ordered Hf<sub>0.5</sub>Zr<sub>0.5</sub>Cl<sub>4</sub> (space group #3), 1 + 1 superlattice
functional: GLLB-SC
remark: doubtful
direction-averaged hole mass m<sub>h</sub> (harmonic mean): 1.991 m_0